Calculated properties

1. Eu$_3$La$_3$Al$_{22}$ intermetallic [No. 8]: PBE+U magnetic moment 0.75 μB/atom
2. BiVO$_3$ (bismuth vanadium oxide) [No. 160]: DFT-PBEsol magnetic moment 0.40 μB/atom
3. L12 FeNi$_3$: DFT-r2SCAN magnetic moment 1.31 μB/atom [lab value: saturation moment per atom = 1.2 μB (Cu3Au type, ordered, approximate)]
4. Mo$_2$VSnS$_8$ (molybdenum vanadium tin sulfide) [No. 187]: DFT (LDA) magnetic moment 0.04 μB/atom
5. magnesiochromite (magnesium chromite), at 5 GPa: r²SCAN+rVV10 magnetic moment 0.86 μB/atom
6. WCrN$_2$ (tungsten chromium nitride) [No. 156]: LDA (VWN) magnetic moment 0.42 μB/atom
7. FePdPt$_2$ intermetallic [No. 123]: LDA (VWN) (remark: not the ground state) magnetic moment 1.05 μB/atom
8. MnFe$_2$ intermetallic [No. 164], +1.5% biaxial strain in the (10-10) plane, other dimensions held: DFT-PBE magnetic moment 1.75 μB/atom